Calculated properties

LiCu2AsS4 [No. 121]
functional: HSE06
calculated direct band gap: 2.02 eV
crystal density: 3.66 g/cm3
E_hull (compound itself excluded from the hull): -6 meV atom⁻¹